Calculated properties

oxygen-vacancy–hydrogen complex near the interface of Al₂SiO₅-capped GaN(0001), GaN(0001)/a-Al₂SiO₅, Ga face, interface 1, distance 0.8 Å into a-Al₂SiO₅
functional: HSE06
remark: one site in one model; a lower structure may be missing; the passivant doesn't stay bonded at the defect; not checked against measurements
binding energy of H relative to an interstitial H 2.8 Å into the amorphous Al₂SiO₅, E_F at the valence-band maximum of GaN (positive = bound): -0.78 eV
binding energy of H relative to an interstitial H 2.8 Å into the amorphous Al₂SiO₅, E_F at the GaN midgap (positive = bound): -0.78 eV